DFT results

## rutile-type CrO2
PBE results
near-Fermi-level density of states (DOS, window half-width ≈ 0.2 eV): 0.240 states/eV per atom
spin polarization around the Fermi energy: 100 %
largest single-site spin moment (m_max): 2.108 μB

## SnGeTe2 (space group Cm), (010) surface, 10.7 Å film
PBEsol results
surface formation energy: 0.38 J/m^2

## WP (space group P-6m2), (11-20) face, t_film = 8.0 Å
MACE-MPA-0 (machine-learned potential) results
surface formation energy: 2.19 J/m^2

## Sn2Si3C4Ge (space group P3m1), neutral Ge_C center (next to 1 Si), 40-site supercell, all Δμ = 0 relative to the elemental phases
r²SCAN results
defect formation enthalpy ΔHf: 3.20 eV

## CrCS (space group Pmn2_1), (100) face, t_film = 4.3 Å
r²SCAN results
remark: doubtful: the cell's symmetry or starting geometry may have kept it from a lower structure
computed band gap Eg: 0.36 eV

## LaYAl2O6 (space group R32)
PBEsol results
volume per atom: 10.5 Å³/atom

## HfSi2N4 (space group Pm)
PBEsol results
relative permittivity εr (electronic contribution, averaged over directions): 5.426

## Cd2HgTe3 (space group I-4m2), (100) surface, 4.7 Å film
PBE results
electron affinity: 3.81 eV

## CdHgTe2 (space group P3m1), (11-20) face, t_film = 11.5 Å
HSE06 results
ionization potential: 5.61 eV

## BiSb3Se4Te2, neutral Bi_Se center (site 2 of 4) in a sheet, calculated in a cell of 20 atoms
r²SCAN results
net magnetic moment of the simulation cell (spin only): 1 μB
largest single-site spin moment (m_max): 0.169 μB

## Mg2CdZnO4 (space group P4/mmm), neutral V_O center (next to 2 Cd and 4 Mg), calculated in a cell of 32 atoms
mBJ results
computed largest energy gap near the Fermi level: 2.645 eV
computed electronic gap between occupied and empty levels: 2.645 eV

## CoAl2O4 (space group Fd-3m), neutral O vacancy, 28-atom cell
LDA results
net magnetic moment of the simulation cell (spin only): 0.063 μB
largest single-site spin moment (m_max): 2.423 μB

## Li2CdPb (space group Fm-3m), Al_Cd center, 1 of 8 replaced
PBEsol results
remark: doubtful
near-Fermi-level density of states (DOS, window half-width ≈ 0.4 eV): 0.262 states/eV per atom

## In2Ga3P5 (space group Cm), (010) face, t_film = 4.0 Å
PBE results
mean distance to the closest neighbouring atom: 2.356 Å
z_max − z_min of the slab's atomic positions: 2.815 Å
minimum interatomic distance: 2.308 Å

## Au (space group Fm-3m)
r²SCAN results
K0: 153 GPa
measured: bulk modulus 166 GPa (approximate)

## TaNbAl6 (space group Cmmm), W_Nb center, in-plane biaxial strain of -0.75%, (010)-oriented ({001} in the tetragonal setting), 1 of 4 sites doped
PBE results
remark: doubtful: it includes the strain energy of another functional's geometry
energy of substitution: 1.22 eV